{"formula": "ScPt2Zn3", "sg": "P6/mmm", "case": "+1% biaxial strain in the (0001) plane", "xc": "WC", "average volume per atom [A^3/atom]": 16.0}
{"formula": "AuSr2O2Cl", "sg": "R-3m", "xc": "MACE-MPA-0 (machine-learned potential)", "softest optical mode frequency at q = 0 (negative if unstable) [cm⁻¹]": 43.76}
{"formula": "strontium palladium selenide (Sr2PdSe)", "sg": "R-3m", "xc": "DFT (PBEsol)", "E_form [eV per atom]": -1.15}
{"formula": "Sc2PBi", "sg": "P6_3/mmc", "xc": "r²SCAN+SOC", "E_form [eV per atom]": -1.25}